{"compound": "N2VZr2", "space_group": "C2/m", "system": "(110)-oriented surface, 4.1 Å film", "method": "r2SCAN+SOC", "work function [eV]": 2.99}
{"compound": "Ag2MnSiS4", "space_group": "I-42m", "method": "WC", "largest spin moment on one atom [μB]": 4.154}